In the lab, WO3 (P21/c) shows a cohesive energy of 2439.8 kJ/mol (atomisation enthalpy at 298 K). In the lab, WO3 (monoclinic, P21/c) shows a density of 7.2 g/cm³.
Q: What does DFT-r2SCAN give for WO<sub>3</sub> (tungsten trioxide) (Pnma)?
A: The density is 7.44 g/cm³, the energy above competing phases is 80 meV/atom and the cohesive energy is 6.36 eV/atom.

Q: What does r2SCAN+rVV10 give for trigonal La<sub>2</sub>O<sub>2</sub>S(01-11)/monoclinic Ca<sub>3</sub>WO<sub>6</sub>(001)?
A: The work of separation is 1.23 J/m², the shortest distance across is 2.26 Å and the interface dipole is 0.730 eV.

Q: What does r2SCAN+rVV10 give for ordered Hg<sub>0.5</sub>Cd<sub>0.5</sub>S (Pna2<sub>1</sub>)?
A: The density is 6.18 g/cm³, the energy above competing phases is 25 meV/atom and the cohesive energy is 2.54 eV/atom.

Task: estimate the DFT-r2SCAN result for a (100)-oriented ErOsIr surface (Imma).
Answer: surface energy 2.36 J/m²